Computed values

compound & symmetry & case & method & remark & result \\
\hline
Au$_{4}$CuBi$_{4}$ & I$\bar{4}$2m, #121 & pressurized to 4 GPa & HSE06 & - & density of states N(E) averaged over approximately E$_{F}$ ± 0.2 eV 0.382 states/eV per atom \\
MgTaRu$_{2}$ & Fm$\bar{3}$m, #225 & - & HSEsol & - & density of states N(E) averaged over approximately E$_{F}$ ± 0.2 eV 0.520 states/eV per atom; mean Fermi speed 5.608 10⁵ m/s \\
Cu3In2Sn3 & R-3m & - & HSE06 & doubtful: it relaxed to a cell whose proportions differ from the given one's by over 8% & density of states N(E) averaged over approximately E$_{F}$ ± 0.2 eV 0.289 states/eV per atom \\
Nb5Bi & Cmmm & - & WC & - & density of states N(E) averaged over approximately E$_{F}$ ± 0.2 eV 0.868 states/eV per atom \\
Ta$_{3}$Zn & Pm$\bar{3}$n, #223 & - & r2SCAN & doubtful & density of states N(E) averaged over approximately E$_{F}$ ± 0.2 eV 1.192 states/eV per atom \\
AgLaPt$_{2}$Al$_{2}$ & P$\bar{3}$m1, #164 & constrained to the MgLaPt$_{2}$Al$_{2}$ lattice & SCAN+rVV10 & - & density of states N(E) averaged over approximately E$_{F}$ ± 0.2 eV 0.492 states/eV per atom \\
Zr$_{5}$Au$_{3}$ & P4/mmm, #123 & - & r2SCAN & - & density of states N(E) averaged over approximately E$_{F}$ ± 0.2 eV 0.702 states/eV per atom; isotropic shear modulus μ (Hill approximation) 38.88 GPa; Young's modulus E in the Hill approximation 106.1 GPa; elastic stiffness constant C$_{11}$ 178.4 GPa; elastic stiffness constant C$_{12}$ 93.65 GPa; elastic stiffness constant C$_{13}$ 118.4 GPa \\
LaTiNi$_{2}$Ge$_{2}$ & P$\bar{3}$m1, #164 & +2% (0001) biaxial strain & AM05 & - & density of states N(E) averaged over approximately E$_{F}$ ± 0.2 eV 0.698 states/eV per atom \\
BeHgCuS$_{3}$ & Imm2, #44 & - & HSE06 & - & density of states N(E) averaged over approximately E$_{F}$ ± 0.2 eV 0.184 states/eV per atom \\
FePd$_{4}$Si$_{2}$ & R$\bar{3}$m, #166 & - & PBEsol & - & density of states N(E) averaged over approximately E$_{F}$ ± 0.2 eV 0.677 states/eV per atom; spin polarisation near the Fermi level -46.10 %; maximum local spin moment 2.676 μB; magnetocrystalline anisotropy energy (MAE, easy axis positive) 0.094 meV/atom; MAE per unit volume (positive for easy-axis anisotropy) 1.079 MJ/m³; atomic orbital magnetic moment (most magnetic element) 0.119 μB \\
Nb$_{3}$B$_{4}$ & Immm, #71 & (010)-plane biaxial strain: +2.4%, cell clamped out of plane & MS2 & - & density of states N(E) averaged over approximately E$_{F}$ ± 0.2 eV 0.302 states/eV per atom \\
FeNiSn & F$\bar{4}$3m, #216 & - & PBEsol+SOC & doubtful: the k-mesh, or the interpolation on it, may be too coarse & density of states N(E) averaged over approximately E$_{F}$ ± 0.2 eV 1.519 states/eV per atom \\
Fe$_{2}$AgMg$_{3}$ & P4/mmm, #123 & - & PBEsol+SOC & - & density of states N(E) averaged over approximately E$_{F}$ ± 0.2 eV 0.620 states/eV per atom; maximum local spin moment 2.363 μB; largest single-atom μ$_{orb}$ (magnitude) 0.085 μB \\
HfAu$_{4}$ & I4/mmm, #139 & constrained to the NbAu$_{4}$ lattice & HSE06 & - & density of states N(E) averaged over approximately E$_{F}$ ± 0.2 eV 0.448 states/eV per atom \\
V$_{5}$Mn$_{4}$Cu & P4/mmm, #123 & constrained to the Ti$_{5}$Mn$_{4}$Cu lattice & SOGGA & - & density of states N(E) averaged over approximately E$_{F}$ ± 0.2 eV 0.675 states/eV per atom \\
CrMo3 & Fm-3m & at 5 GPa & HSE06 & - & density of states N(E) averaged over approximately E$_{F}$ ± 0.2 eV 0.346 states/eV per atom; isotropic shear modulus μ (Hill approximation) 146.4 GPa; Young's modulus E in the Hill approximation 378.0 GPa; elastic stiffness constant C$_{11}$ 570.1 GPa; elastic stiffness constant C$_{12}$ 166.6 GPa; elastic stiffness constant C$_{44}$ 117.9 GPa \\
In3S4 & P-43m & - & LDA (VWN) & - & density of states N(E) averaged over approximately E$_{F}$ ± 0.2 eV 0.330 states/eV per atom \\
Sc$_{2}$InS & R3m, #160 & - & r2SCAN & - & density of states N(E) averaged over approximately E$_{F}$ ± 0.2 eV 0.514 states/eV per atom; mean Fermi speed 3.797 10⁵ m/s \\
Nb$_{2}$Co$_{3}$Al & P4/mmm, #123 & - & vdW-DF-C09 & - & density of states N(E) averaged over approximately E$_{F}$ ± 0.2 eV 0.888 states/eV per atom \\
Fe5RhPt2 & I4/mmm & +2% biaxial strain in the (001) plane & MS-PBEl & - & density of states N(E) averaged over approximately E$_{F}$ ± 0.2 eV 0.916 states/eV per atom; spin polarisation near the Fermi level -54.97 %; maximum local spin moment 2.993 μB \\
CeGd2In3 & P4/mmm & - & LDA & - & density of states N(E) averaged over approximately E$_{F}$ ± 0.2 eV 1.826 states/eV per atom; spin polarisation near the Fermi level 27.20 %; maximum local spin moment 7.080 μB \\
CaInF$_{6}$ & Fm$\bar{3}$m, #225 & - & BEEF-vdW & doubtful: the average over energy may be far from the value at the Fermi level itself, and can even change the other way & density of states N(E) averaged over approximately E$_{F}$ ± 0.2 eV 1.705 states/eV per atom \\
RuNi$_{2}$Cu$_{3}$ & Pm, #6 & -1% (010) biaxial strain & HSEsol & - & density of states N(E) averaged over approximately E$_{F}$ ± 0.2 eV 0.464 states/eV per atom \\
Sr$_{2}$Ir$_{4}$InGe$_{3}$ & P$\bar{4}$m2, #115 & constrained to the Ca$_{2}$Ir$_{4}$InGe$_{3}$ lattice & PBEsol & - & density of states N(E) averaged over approximately E$_{F}$ ± 0.2 eV 0.442 states/eV per atom \\